Simulation summary

AlIn$_{2}$Zr$_{3}$ (P4/mmm)
functional: r²SCAN
minimum over directions of the phonon-limited resistivity ρ at room temperature (r2SCAN, with SOC correction if any): 14.22 μΩ-cm

Ir$_{6}$Ta$_{2}$B (Fm$\bar{3}$m)
functional: r²SCAN
V/N: 14.1 Å³/atom

Ga$_{4}$Mn (Im$\bar{3}$m)
functional: r²SCAN
intermediate principal plasma energy normalized to the largest: 1
solar absorptance of a flat surface: 49 %
visible light transmittance of a film 10 nm thick: 16 %
negative of the ratio of the real to the imaginary part of the permittivity at 633 nm: 0.00
reflectivity at 633 nm: 45 %
difference in %R between polarizations (λ = 633 nm): 0 points

SrAl2O4 (P21)
functional: HSE06
net spin moment: 0.00 μB per atom